First-principles data

At the MS0 level, wurtz-stannite Ag2HgGeS4 (Pmn21) (remark: doubtful: it includes the strain energy of another functional's geometry) shows a formation energy per atom of -0.22 eV per atom. According to PBE0, a Bi$_\text{Hg}$ center in stannite-type Cu$_{2}$HgSiTe$_{4}$ (substituted fraction x = 1/5) has a calculated E$_{LUMO}$ − E$_{HOMO}$ of 1.247 eV, a total magnetization of the cell of 1 μ_B and a maximum site-projected spin moment of 0.282 μ_B. According to HSE, a (10-10) thin film of Ca$_{2}$YGa$_{6}$ (approximately 13 Å in thickness, {11-20}-oriented in the parent hexagonal frame, strontium in place of the outermost calcium) has a work function φ of 3.73 eV. At the GGA-PBEsol level, a Si$_\text{Ti}$ center in ilmenite nickel(II) titanate (No. 148) (substituted fraction x = 1/8) (remark: not the ground state) shows a total magnetization of the cell of 16 μ_B and a maximum site-projected spin moment of 1.513 μ_B. At the r2SCAN0 level, Al7As5Sb2 (I-4m2) shows a calculated widest band gap in the vicinity of the Fermi level of 2.455 eV and a calculated E$_{LUMO}$ − E$_{HOMO}$ of 2.455 eV. According to r2SCAN+SOC, trigonal HfTa$_{3}$C$_{2}$As$_{2}$ (No. 156) has a DOS within ~0.4 eV of E$_{F}$ of 0.256 states/eV per atom. At the r2SCAN+rVV10 level, a neutral Vac$_\text{Sn}$ center (next to 3 Se) in rhombohedral ordered SnS$_{0.5}$Se$_{0.5}$ (No. 160) (supercell size: 28 atoms) shows a mean outward NN displacement Δr around the defect of 0.145 Å and a greatest distance moved by any host atom of 1.609 Å. At the r²SCAN level, the hexagonal Sc$_{2}$SbTe(11-20) surface (No. 194) (d$_{slab}$ = 8.2 Å) shows an average nearest-neighbor distance of 2.831 Å, a z$_{max}$ − z$_{min}$ of the slab's atomic positions of 6.763 Å and a shortest nearest-neighbor distance of 2.787 Å.